Calculated properties

compound	space group	system	method	result
Pd₂Al	Pnma, no. 62	(001) surface, thickness t = 7.8 Å	r2SCAN	average nearest-neighbor distance 2.500 angstrom; vertical distance between the film's topmost and bottommost nuclei 6.448 angstrom; shortest interatomic distance d_min 2.442 angstrom
WCr	-	(001) film, about 13 Å thick ({110} on the underlying cubic axes), with Mn for the outermost Cr	PBEsol	average nearest-neighbor distance 2.533 angstrom; thickness between the outermost atoms 10.55 angstrom; shortest interatomic distance between a substituted site and the remainder of the film 2.441 angstrom
Mg₄NbRh₅	P4/mmm, no. 123	(101) surface, thickness t = 12.2 Å	r2SCAN	average nearest-neighbor distance 2.612 angstrom; vertical distance between the film's topmost and bottommost nuclei 11.37 angstrom; shortest interatomic distance d_min 2.447 angstrom
LaPt	-	film, in (110) orientation,, ~13 Å thick, outermost La replaced by Gd	PBEsol	average nearest-neighbor distance 2.838 angstrom; thickness between the outermost atoms 10.45 angstrom; shortest interatomic distance between a substituted site and the remainder of the film 2.762 angstrom